{"compound": "hydroxylated monoclinic HfO2(001), with 7.6 bridging OH per nm², after adsorbing 5.7 HF per nm²", "system": "1.05 nm² cell", "method": "HSE06//r2SCAN+rVV10", "remark": "a rebuilt layer, which a real surface needn't reach", "shift of the vacuum level from the unmodified surface (against the potential deep in the slab) [eV]": -0.27}
{"compound": "Si0.5Ge0.5(100)-(2×1), with one H on each dimer atom, after adsorbing 3.3 HF per nm²", "system": "1.23 nm² cell", "method": "HSE06//r2SCAN+rVV10", "remark": "a rebuilt layer, which a real surface needn't reach; one random arrangement of the alloy; r2SCAN+rVV10 missed its lab check on level shifts", "shift of the vacuum level from the unmodified surface (against the potential deep in the slab) [eV]": 0.43}
{"compound": "H-terminated Si(111) (one H per top Si atom) with 7.8 H per nm² replaced by I", "system": "1.15 nm² cell", "method": "r2SCAN+rVV10", "remark": "this method missed its lab check on level shifts", "shift of the vacuum level from the unmodified surface (against the potential deep in the slab) [eV]": 0.34}
{"compound": "Cl-adsorbed β-Si3N4(10-10) (6.0 atoms/nm² added to the pristine surface)", "system": "1.32 nm² cell", "method": "rev-vdW-DF2//r2SCAN+rVV10", "remark": "a rebuilt layer, which a real surface needn't reach", "shift of the vacuum level from the unmodified surface (against the potential deep in the slab) [eV]": 0.03}
{"compound": "hydroxylated wurtzite ZnO(0001), with 5.6 bridging OH per nm², after adsorbing 7.4 HF per nm²", "system": "1.08 nm² cell", "method": "r2SCAN+rVV10", "remark": "a rebuilt layer, which a real surface needn't reach; the polar slab has an unscreened field", "shift of the vacuum level from the unmodified surface (against the potential deep in the slab) [eV]": 1.84}